DFT results

Crystal	Space group	System	Theory	Result
ordered Ga$_2$Ge$_{0.5}$Si$_{1.5}$O$_7$	No. 1	NSP calculation	DFT (r2SCAN)	calculated E$_g$ 4.1 eV
TaW$_2$B$_4$	No. 71	-	DFT-PBEsol	magnetization M 0.0 μB/atom
In$_2$SnSe	No. 164	-	hybrid DFT (HSE06)	calculated E$_g$ 0.0 eV
Ag$_2$HgSiTe$_3$S	No. 8	-	r2SCAN+rVV10	shear modulus 12 GPa; modulus of elasticity 32 GPa
lithium monoboride (LiB)	No. 194	(10-10) face	DFT (r2SCAN)	surface energy γ 0.6 J/m2
ordered PbZr$_{0.5}$Ti$_{0.5}$O$_3$	No. 107	-	hybrid DFT (HSE06)	magnetization M 0.0 μB/atom
Fe$_5$SiB$_2$	No. 140	-	DFT (r2SCAN)	bulk elastic modulus 205 GPa
ScZr$_2$In	No. 123	-	DFT-PBEsol	V/N 22 Å³/atom